Relaxed structures from a DFT study of Si on Al's site at the Al core of the 30° Shockley partial in AlAs (F-43m)

They can include metastable forms and reference structures, such as a clean host or a free molecule. Learned potentials proposed many of the starting structures, and made any amorphous part.

The defect in the dipole's cell (Al287As288Si, charge +3), relaxed in r2SCAN:
576
Lattice="21.4726 -19.6914 0.9582 20.3661 19.6914 -0.876 0 0 16.0645" pbc="T T T"
As 12.513 9.412 -0.375
Al 14.848 10.225 -0.261
Al 28.768 10.235 -0.319
As 17.216 6.141 -0.205
As 24.181 6.135 -0.171
Al 19.538 6.952 -0.171
Al 26.482 6.964 -0.221
As 19.512 9.41 -0.191
As 26.462 9.412 -0.233
Al 21.831 10.224 -0.184
As 14.875 12.697 -0.245
As 21.834 12.683 -0.154
Al 17.212 13.505 -0.167
Al 24.148 13.5 -0.182
As 21.939 2.854 -0.085
Al 17.285 3.686 -0.135
Al 24.237 3.683 -0.105
As 17.273 15.97 -0.088
As 24.17 15.957 -0.109
Al 19.611 16.805 -0.059
Al 15.242 0.415 0.041
Al 22.071 0.401 0.039
As 12.996 -0.462 0.126
Al 26.896 -2.88 0.246
Al 13.018 -2.924 0.279
As 29.336 -6.964 0.391
As 31.674 -3.621 0.397
Al 10.746 -6.306 0.461
Al 31.663 -6.124 0.487
As 10.781 -3.898 0.467
As 8.404 -7.018 0.588
Al 6.104 -2.903 0.705
Al 34.011 -2.844 0.823
As 6.147 -0.431 0.843
Al 3.909 0.443 0.945
As 41.251 -0.42 1.038
Al 38.958 0.423 1.093
As 34.129 -0.343 1.234
As 4.237 2.884 1.199
Al 6.599 3.682 1.269
As 6.654 6.143 1.372
Al 34.56 3.753 1.479
As 34.576 6.192 1.509
Al 9.001 6.924 1.555
Al 11.347 10.246 1.612
As 11.441 2.816 1.664
As 32.225 2.978 1.671
As 13.707 6.135 1.71
Al 29.939 7.026 1.666
As 29.94 9.461 1.675
As 9.596 -0.616 1.753
Al 13.764 3.675 1.785
As 20.705 6.134 1.846
As 27.653 6.16 1.78
Al 16.037 6.952 1.788
Al 23.016 6.953 1.838
As 16.021 9.415 1.759
As 22.99 9.408 1.822
Al 18.349 10.226 1.814
Al 25.301 10.226 1.784
As 18.365 12.689 1.843
As 25.298 12.678 1.811
As 18.457 2.861 1.896
As 25.405 2.862 1.909
Al 20.77 3.679 1.912
Al 27.685 3.712 1.855
Al 20.689 13.508 1.863
As 20.739 15.97 1.942
Al 23.061 16.803 1.925
As 30.143 -0.38 1.986
Al 25.539 0.411 2.041
As 16.312 -0.415 2.104
As 23.25 -0.425 2.058
Al 11.787 0.401 2.054
Al 18.615 0.41 2.062
As 18.759 -16.812 2.189
Al 21.085 -15.98 2.155
As 21.146 -13.523 2.239
As 21.08 -3.694 2.186
Al 16.442 -2.87 2.211
Al 23.392 -2.88 2.195
Al 16.531 -12.686 2.302
Al 23.474 -12.705 2.251
As 16.53 -10.236 2.328
As 23.496 -10.243 2.281
Al 18.848 -9.42 2.283
Al 25.824 -9.432 2.328
As 18.824 -6.965 2.268
As 25.82 -6.965 2.302
Al 14.185 -6.161 2.348
Al 21.14 -6.151 2.253
As 14.144 -3.705 2.307
As 28.112 -3.671 2.289
Al 30.439 -2.848 2.347
Si 32.219 0.695 2.333
Al 28.147 -6.149 2.375
Al 9.565 -3.016 2.393
As 30.496 -10.285 2.471
Al 11.895 -9.44 2.462
As 11.883 -6.998 2.493
As 32.843 -6.958 2.519
Al 7.241 -6.208 2.608
Al 35.185 -6.172 2.711
As 7.254 -3.758 2.664
Al 7.497 0.412 2.732
As 35.244 -3.696 2.787
Al 37.605 -2.894 2.886
As 2.834 -0.424 2.959
Al 0.548 0.423 3.007
As 37.817 -0.435 3.08
Al 35.549 0.407 3.187
As 7.818 2.82 3.263
As 35.685 2.871 3.434
Al 33.438 7.017 3.536
Al 10.189 3.585 3.606
As 10.181 6.07 3.592
As 12.514 9.409 3.642
Al 31.102 3.855 3.701
As 31.108 6.269 3.659
Al 12.511 6.93 3.695
Al 28.776 10.251 3.701
As 14.944 2.855 3.833
As 28.867 2.882 3.847
As 17.21 6.134 3.812
As 24.187 6.14 3.847
Al 19.533 6.951 3.846
Al 26.488 6.974 3.794
As 19.512 9.411 3.826
As 26.469 9.423 3.783
Al 14.847 10.223 3.756
Al 21.832 10.229 3.833
As 14.871 12.695 3.772
Al 24.162 13.512 3.835
As 21.945 2.858 3.931
Al 17.273 3.676 3.885
Al 24.242 3.687 3.911
As 21.844 12.691 3.863
Al 17.207 13.502 3.853
As 17.263 15.966 3.937
As 24.215 15.976 3.907
Al 28.971 0.423 4.03
Al 19.598 16.8 3.963
As 19.803 -0.418 4.066
As 26.7 -0.426 4.069
Al 15.087 0.408 4.079
Al 22.097 0.406 4.058
As 22.223 -16.81 4.156
Al 17.629 -15.973 4.215
Al 24.558 -15.983 4.171
As 17.612 -3.694 4.215
As 24.579 -3.698 4.222
Al 19.917 -2.873 4.186
As 12.75 -0.429 4.19
As 17.676 -13.518 4.291
As 24.629 -13.524 4.261
Al 19.997 -12.696 4.255
Al 26.964 -12.714 4.328
As 20.006 -10.239 4.287
As 26.997 -10.246 4.348
Al 15.382 -9.418 4.347
Al 22.329 -9.425 4.286
As 15.359 -6.97 4.339
As 22.311 -6.966 4.268
Al 24.634 -6.158 4.296
Al 17.668 -6.148 4.278
Al 12.959 -2.882 4.3
Al 26.894 -2.878 4.265
As 13.073 -10.243 4.436
As 29.346 -6.954 4.403
As 31.718 -3.604 4.396
Al 29.331 -9.438 4.454
Al 10.69 -6.143 4.486
Al 31.675 -6.109 4.493
As 10.646 -3.656 4.498
As 8.396 -6.992 4.606
Al 6.174 -2.901 4.718
Al 34.095 -2.881 4.803
As 6.428 -0.435 4.812
Al 4.088 0.412 4.935
Al 32.316 0.672 4.892
As 41.221 -0.427 5.072
Al 38.943 0.422 5.126
As 34.428 -0.453 5.188
As 4.264 2.868 5.207
Al 6.615 3.671 5.268
As 6.663 6.136 5.376
Al 34.588 3.79 5.452
As 34.603 6.222 5.52
As 32.299 2.997 5.63
Al 9.004 6.925 5.564
Al 11.346 10.249 5.625
As 11.396 2.786 5.705
As 13.694 6.117 5.73
Al 29.943 7.026 5.688
As 29.941 9.461 5.696
Al 13.739 3.65 5.811
Al 27.691 3.711 5.84
As 27.656 6.16 5.794
Al 16.028 6.942 5.806
As 16.016 9.408 5.776
As 22.989 9.407 5.838
Al 18.346 10.222 5.831
Al 25.3 10.223 5.801
As 25.292 12.673 5.833
As 18.461 2.862 5.91
As 25.41 2.861 5.925
Al 20.772 3.681 5.926
As 20.705 6.136 5.861
Al 23.017 6.953 5.853
As 18.364 12.686 5.86
Al 20.689 13.508 5.878
Al 23.065 16.808 5.93
As 30.321 -0.356 5.988
Al 18.625 0.41 6.046
As 20.742 15.97 5.955
As 16.33 -0.421 6.058
As 23.259 -0.422 6.088
Al 25.552 0.411 6.068
As 18.757 -16.812 6.205
Al 21.081 -15.977 6.174
As 21.085 -3.69 6.208
Al 16.442 -2.875 6.211
Al 23.398 -2.877 6.213
As 21.145 -13.52 6.255
Al 16.55 -12.669 6.314
Al 23.471 -12.697 6.268
As 16.54 -10.222 6.348
As 23.496 -10.237 6.297
Al 18.856 -9.411 6.301
Al 25.825 -9.428 6.345
As 18.828 -6.957 6.289
As 25.825 -6.962 6.316
Al 14.189 -6.166 6.347
Al 21.145 -6.146 6.272
As 14.145 -3.712 6.284
As 28.131 -3.672 6.294
Al 30.452 -2.816 6.321
Al 11.658 0.388 6.272
Al 11.896 -9.443 6.442
As 11.885 -7.003 6.439
Al 28.153 -6.146 6.386
As 30.496 -10.285 6.483
As 32.84 -6.955 6.532
Al 7.235 -6.218 6.64
Al 9.537 -3.012 6.631
Al 35.186 -6.186 6.737
As 7.231 -3.773 6.72
As 35.245 -3.716 6.821
Al 37.598 -2.892 6.915
As 2.861 -0.416 6.913
Al 0.567 0.422 6.991
Al 7.364 0.436 6.956
As 37.801 -0.429 7.131
Al 35.545 0.463 7.183
As 9.539 -0.607 7.255
As 7.778 2.855 7.3
As 35.686 2.906 7.434
Al 33.438 7.032 7.539
Al 10.165 3.603 7.636
Al 31.112 3.781 7.638
As 10.172 6.083 7.61
As 31.128 6.215 7.665
Al 12.506 6.934 7.711
As 12.512 9.413 7.657
Al 28.769 10.235 7.72
As 14.966 2.857 7.846
As 28.862 2.897 7.85
As 17.214 6.143 7.829
Al 26.485 6.964 7.807
As 19.511 9.412 7.844
As 26.463 9.412 7.799
Al 14.848 10.22 7.776
As 14.875 12.691 7.796
As 21.941 2.856 7.947
Al 17.283 3.688 7.898
Al 24.24 3.684 7.922
As 24.183 6.136 7.862
Al 19.536 6.954 7.862
Al 21.83 10.226 7.85
As 21.832 12.684 7.881
Al 17.21 13.503 7.871
Al 24.147 13.501 7.853
As 24.168 15.958 7.927
Al 29.058 0.46 7.961
As 17.271 15.969 7.957
Al 19.61 16.804 7.982
As 19.77 -0.414 8.087
As 26.778 -0.418 8.071
Al 15.24 0.416 8.074
Al 22.076 0.403 8.075
As 22.229 -16.811 8.168
Al 17.64 -15.966 8.232
Al 24.566 -15.986 8.178
As 17.596 -3.686 8.233
As 24.595 -3.69 8.236
Al 19.906 -2.869 8.202
As 12.995 -0.462 8.159
As 17.683 -13.513 8.307
As 24.631 -13.526 8.269
Al 20.003 -12.692 8.273
Al 26.968 -12.725 8.338
As 20.013 -10.236 8.304
Al 22.334 -9.421 8.303
As 22.319 -6.962 8.284
Al 24.642 -6.152 8.31
Al 17.658 -6.142 8.295
Al 13.018 -2.924 8.312
Al 26.915 -2.876 8.267
As 26.997 -10.255 8.362
Al 15.373 -9.411 8.363
As 15.344 -6.96 8.358
As 29.341 -6.961 8.418
As 31.688 -3.612 8.403
As 13.054 -10.217 8.451
Al 29.33 -9.445 8.469
Al 10.746 -6.306 8.494
Al 31.667 -6.116 8.508
As 10.78 -3.897 8.5
As 8.405 -7.018 8.624
Al 6.103 -2.903 8.74
Al 34.051 -2.905 8.81
As 6.145 -0.431 8.88
Al 3.906 0.442 8.985
As 34.322 -0.431 9.135
As 41.262 -0.422 9.089
Al 38.972 0.42 9.145
As 4.234 2.884 9.234
Al 6.597 3.681 9.302
As 6.653 6.142 9.405
Al 34.607 3.795 9.464
As 34.598 6.224 9.526
Al 32.26 0.671 9.567
Al 8.999 6.923 9.587
Al 11.344 10.246 9.643
As 11.44 2.816 9.696
As 32.281 3.046 9.667
As 13.705 6.136 9.742
Al 29.954 7.005 9.69
As 29.946 9.444 9.709
As 9.595 -0.616 9.786
Al 13.763 3.676 9.818
As 27.66 6.158 9.808
Al 16.035 6.953 9.824
As 16.019 9.416 9.798
Al 18.347 10.227 9.85
Al 25.302 10.225 9.815
As 25.298 12.677 9.844
As 18.456 2.862 9.928
As 25.412 2.859 9.934
Al 20.769 3.68 9.942
Al 27.688 3.712 9.855
As 20.704 6.135 9.878
Al 23.016 6.953 9.869
As 22.991 9.408 9.854
As 18.362 12.69 9.881
Al 20.687 13.508 9.899
As 20.736 15.97 9.983
Al 23.059 16.803 9.962
As 16.311 -0.415 10.136
As 23.276 -0.422 10.085
As 30.194 -0.411 10.072
Al 11.786 0.402 10.086
Al 18.613 0.41 10.093
Al 25.574 0.409 10.058
As 18.762 -16.812 10.224
Al 21.087 -15.98 10.191
As 21.088 -3.689 10.217
Al 16.442 -2.87 10.243
Al 23.402 -2.877 10.223
As 21.148 -13.523 10.272
Al 16.55 -12.669 10.327
Al 23.475 -12.706 10.284
As 23.496 -10.244 10.314
Al 18.856 -9.412 10.313
As 18.829 -6.958 10.299
As 25.819 -6.968 10.333
Al 21.146 -6.146 10.284
As 14.144 -3.705 10.339
As 28.117 -3.685 10.314
As 16.539 -10.223 10.358
Al 25.824 -9.435 10.359
Al 14.185 -6.162 10.38
Al 28.146 -6.16 10.403
Al 9.565 -3.017 10.426
Al 30.447 -2.879 10.363
As 30.494 -10.286 10.503
Al 11.897 -9.443 10.492
As 11.883 -7.001 10.526
As 32.836 -6.957 10.549
Al 7.242 -6.209 10.644
As 7.255 -3.76 10.697
Al 35.179 -6.179 10.751
As 35.227 -3.701 10.832
Al 7.498 0.412 10.765
Al 37.586 -2.895 10.925
As 2.828 -0.423 11.002
As 37.763 -0.427 11.126
Al 0.539 0.421 11.057
Al 35.506 0.471 11.178
As 7.818 2.821 11.296
As 35.676 2.91 11.457
Al 10.189 3.586 11.638
As 10.181 6.071 11.624
Al 33.445 7.009 11.56
Al 31.078 3.806 11.696
As 31.122 6.228 11.692
Al 12.51 6.932 11.728
As 12.511 9.412 11.675
Al 28.78 10.241 11.732
As 17.21 6.133 11.845
Al 26.49 6.972 11.82
As 26.47 9.421 11.813
Al 14.844 10.23 11.794
As 14.863 12.705 11.817
As 14.944 2.855 11.865
As 28.841 2.894 11.875
Al 17.273 3.675 11.917
Al 24.241 3.686 11.935
As 24.189 6.138 11.875
Al 19.533 6.95 11.878
As 19.513 9.409 11.859
Al 21.833 10.228 11.865
As 21.846 12.689 11.895
Al 17.201 13.507 11.888
Al 24.163 13.51 11.867
As 24.217 15.974 11.939
Al 28.982 0.459 12.046
As 21.945 2.857 11.959
As 17.249 15.974 11.977
Al 19.588 16.802 11.999
As 19.806 -0.419 12.093
As 26.724 -0.43 12.101
Al 15.086 0.407 12.111
Al 22.102 0.405 12.08
As 22.219 -16.812 12.195
Al 17.637 -15.966 12.247
Al 24.556 -15.985 12.207
As 17.613 -3.695 12.247
Al 19.918 -2.873 12.216
As 12.749 -0.43 12.222
As 17.676 -13.513 12.324
As 24.626 -13.526 12.295
Al 19.999 -12.694 12.288
As 20.007 -10.237 12.32
Al 22.33 -9.424 12.318
As 22.312 -6.965 12.3
Al 24.635 -6.159 12.327
Al 17.668 -6.149 12.309
As 24.583 -3.697 12.253
Al 12.96 -2.883 12.332
Al 26.901 -2.887 12.289
Al 26.961 -12.717 12.361
As 26.993 -10.25 12.38
Al 15.382 -9.421 12.378
As 15.358 -6.972 12.372
As 29.336 -6.964 12.437
As 31.685 -3.627 12.439
As 13.072 -10.25 12.467
Al 29.327 -9.447 12.487
Al 10.691 -6.147 12.518
Al 31.665 -6.129 12.53
As 10.647 -3.659 12.53
As 8.399 -7.001 12.638
Al 6.175 -2.901 12.75
Al 34.043 -2.901 12.837
As 6.43 -0.435 12.844
Al 4.091 0.411 12.968
As 41.178 -0.422 13.114
As 34.29 -0.421 13.155
Al 38.887 0.424 13.178
As 4.266 2.867 13.24
Al 6.616 3.671 13.301
As 6.662 6.136 13.409
Al 34.596 3.793 13.499
As 34.593 6.222 13.557
Al 9.004 6.925 13.597
Al 32.234 0.668 13.655
As 11.397 2.786 13.737
As 32.269 3.043 13.695
Al 29.95 7.002 13.724
As 29.944 9.442 13.726
Al 11.345 10.248 13.661
Al 13.74 3.651 13.844
As 13.694 6.117 13.762
As 27.653 6.165 13.825
Al 16.028 6.942 13.838
As 16.017 9.408 13.808
Al 25.301 10.22 13.831
As 18.462 2.86 13.94
Al 27.668 3.722 13.878
As 20.706 6.133 13.892
Al 23.018 6.951 13.883
As 22.99 9.405 13.869
Al 18.347 10.222 13.862
As 18.365 12.686 13.889
As 25.294 12.671 13.864
Al 20.691 13.507 13.908
As 25.397 2.859 13.952
Al 20.773 3.679 13.956
As 20.744 15.969 13.983
Al 23.066 16.808 13.96
As 16.33 -0.422 14.088
As 23.252 -0.426 14.112
As 30.167 -0.424 14.091
Al 18.626 0.408 14.075
Al 25.541 0.408 14.092
As 18.741 -16.813 14.247
Al 21.072 -15.98 14.211
As 21.083 -3.692 14.24
Al 16.442 -2.877 14.242
Al 23.395 -2.88 14.244
As 21.138 -13.523 14.29
Al 16.547 -12.672 14.349
Al 23.466 -12.702 14.301
As 23.491 -10.242 14.33
Al 18.853 -9.414 14.334
As 18.825 -6.96 14.322
Al 21.142 -6.149 14.304
As 14.144 -3.715 14.316
As 28.104 -3.691 14.335
Al 11.659 0.388 14.305
As 16.535 -10.225 14.381
Al 25.82 -9.436 14.378
As 25.814 -6.97 14.351
Al 14.188 -6.169 14.38
Al 28.141 -6.164 14.423
Al 30.431 -2.888 14.391
As 30.496 -10.285 14.518
Al 11.896 -9.451 14.476
As 11.885 -7.01 14.472
As 32.835 -6.955 14.571
Al 7.236 -6.219 14.669
As 7.233 -3.775 14.75
Al 9.538 -3.013 14.663
Al 35.171 -6.158 14.778
As 35.205 -3.67 14.875
As 2.857 -0.416 14.941
Al 37.571 -2.886 14.951
Al 0.562 0.422 15.016
Al 7.367 0.437 14.986
As 37.686 -0.417 15.178
As 9.541 -0.608 15.286
Al 35.403 0.476 15.272
As 7.781 2.856 15.332
As 35.654 2.908 15.492
As 10.174 6.083 15.642
Al 33.431 7.021 15.588
Al 10.167 3.603 15.668
Al 31.071 3.772 15.733
As 31.119 6.206 15.722
Al 12.508 6.933 15.744
As 14.967 2.857 15.878
As 28.822 2.903 15.887
Al 28.968 0.473 16.043
As 19.766 -0.417 16.116
As 26.715 -0.426 16.116
As 22.228 -16.812 16.199
Al 24.565 -15.986 16.209
Al 19.903 -2.872 16.234
Al 17.622 -15.972 16.273
As 17.67 -13.518 16.344
As 24.63 -13.527 16.302
Al 19.993 -12.697 16.308
As 20.006 -10.241 16.337
Al 22.328 -9.426 16.337
As 22.312 -6.967 16.318
Al 24.634 -6.158 16.345
Al 17.655 -6.146 16.328
As 17.594 -3.69 16.265
As 24.581 -3.697 16.271
Al 26.967 -12.726 16.371
As 26.995 -10.256 16.395
Al 15.369 -9.417 16.398
As 15.341 -6.965 16.392
As 13.051 -10.226 16.488
Al 29.328 -9.448 16.504
